Simulation summary

- O interstitial in amorphous InGaZnO4 (cooling rate 270 K/ps), at a site where it rests at charge 0 as a peroxide ion, with O bonded to Zn at 2.00 Å, In at 2.09 Å, and O bonded to In at 2.12 Å, Zn at 2.27 Å, Zn at 2.32 Å: r2SCAN (remark: a learned potential made the glass; not checked against measurements, and a related check on crystals missed; a single hole may be bound too weakly; one site in one model; includes a lasting rearrangement of the glass; the holes would rather be in the valence band) acceptor level (0/−) below Ec 1.58 eV, acceptor level (0/−) above Ev -0.46 eV